TiCuAgTe3 (#12), (20-1) face, top layer Te, then Te and TiTe, from the bulk band edges by r2SCAN+rVV10 → electron affinity 4.8 eV
Ca3Si2O7 (Ima2), (100) surface, ending in half a plane of Ca over O, from the bulk band edges by HSE06 → electron affinity 1.0 eV
Zn2CdSe3 (#9), (33-1) face, top layer Zn2CdSe3, then Zn2CdSe3, from the bulk band edges by HSE06 → electron affinity 4.2 eV
Sn3In2S7 (#11), (100) face, top layer S, then SnS, from the bulk band edges by r2SCAN → electron affinity 5.0 eV
Cu(O2)F3 (P2/m), (001) surface, ending in O over O, from the bulk band edges by r2SCAN+rVV10 → electron affinity 6.8 eV
Cu2ZnGeSe4 (I-4), (102) surface, ending in Cu2ZnGeSe4 over Cu2ZnGeSe4, from the bulk band edges by HSE06 → electron affinity 4.6 eV
CdS (#186), (10-10) face, top layer half a plane of Cd2S2, then CdS, from the bulk band edges by r2SCAN+rVV10 → electron affinity 4.9 eV; vs measured: CdS (wurtzite, P63mc): electron affinity = 4.73 eV
orthorhombic Mo3Y2O12 (#60), (011) face, top layer 2 O (out of 3 O), then Mo (out of MoO), O (out of MoO), O, O, O, O, O (out of 3 O), O, Y2Mo2, 6 O, Y2Mo2, O, 3 O, O, O, O, O, MoO, MoO, O, O, O, O, 3 O and O, from the bulk band edges by HSE06 → electron affinity 3.8 eV
wollastonite (CaSiO3) (#2), (010) face, top layer Si, then CaO, from the bulk band edges by HSE06 → electron affinity 0.0 eV
NaAg3O2 (Ibam), (011) surface, ending in half a plane of Na over O, from the bulk band edges by r2SCAN → electron affinity 3.0 eV
InFe2CuSe4 (#121), (110) face, top layer Se, then 2 Fe, from the bulk band edges by r2SCAN → electron affinity 4.8 eV
LaB3O6 (C2/c), (10-1) surface, ending in 2 O over B, from the bulk band edges by HSE06 → electron affinity 0.3 eV
Ba2CuWO6 (I4/mmm), (112) surface, ending in half a plane of O over O, from the bulk band edges by r2SCAN → electron affinity 4.6 eV
MgBaTe2O7 (#40), (010) face, top layer Ba, then 2 O, from the bulk band edges by r2SCAN → electron affinity 2.5 eV
Ga2Cu2Se3S (#5), (110) face, top layer Se, then Ga, from the bulk band edges by HSE06 → electron affinity 4.1 eV
V3CaO8 (#12), (101) face, top layer O, then O and 2 O, from the bulk band edges by r2SCAN+U → electron affinity 5.7 eV
Zn2Ni3O8 (P63mc), (10-10) surface, ending in 2 O over Zn2NiO, from the bulk band edges by r2SCAN+U → electron affinity 6.5 eV
triclinic Mg2B2O5, (10-1) face, top layer O, then Mg, from the bulk band edges by r2SCAN → electron affinity 0.5 eV
shandite-type SnInCo3S2, (0001) face, top layer half a plane of In, then S, from the bulk band edges by r2SCAN → electron affinity 4.5 eV
SrGe4O9 (#150), (10-10) face, top layer GeO (out of GeO2), then O (out of GeO2) and O, from the bulk band edges by HSE06 → electron affinity 3.9 eV
CuN2H6Br (#15), (110) face, top layer 2 H, then Br, from the bulk band edges by r2SCAN+rVV10 → electron affinity 2.3 eV
Sn2MgF6 (#14), (011) face, top layer Sn, then F, from the bulk band edges by r2SCAN → electron affinity 2.6 eV
As2O3 (#4), (30-1) face, top layer O, then O and AsO, from the bulk band edges by r2SCAN+rVV10 → electron affinity 2.7 eV
Mn3Na2Cl8 (#166), (11-23) face, top layer 0.5 Cl (out of 2 Cl), then half a plane of Mn, 1.5 Cl (out of 2 Cl) and Cl, from the bulk band edges by HSE06 → electron affinity 2.6 eV
Sc2Ba3O5F2 (#139), (100) face, top layer Sc2Ba3O5F2, then Sc2Ba3O5F2, from the bulk band edges by HSE06 → electron affinity -0.6 eV
KAlTe2 (I4/mcm), (110) surface, ending in half a plane of K over Te, from the bulk band edges by HSE06 → electron affinity 1.2 eV
Ga4InCuSe8 (#111), (001) face, top layer half a plane of Cu, then 2 Se, from the bulk band edges by r2SCAN+rVV10 → electron affinity 4.6 eV
YAgC2O6 (#15), (11-1) face, top layer YCO2, then O, from the bulk band edges by HSE06 → electron affinity 2.2 eV
InBiO3 (#15), (110) face, top layer half a plane of In, then O, from the bulk band edges by HSE06 → electron affinity 2.3 eV
SnSr2S4 (#40), (010) face, top layer half a plane of Sr, then S, from the bulk band edges by r2SCAN+rVV10 → electron affinity 1.9 eV
YPS4 (#142), (101) face, top layer 3 S, then Y2S2 and 2 S, from the bulk band edges by HSE06 → electron affinity 3.5 eV
CaCu2O3 (Pmmn), (100) surface, ending in CaCu2O3 over CaCu2O3, from the bulk band edges by HSE06 → electron affinity 1.7 eV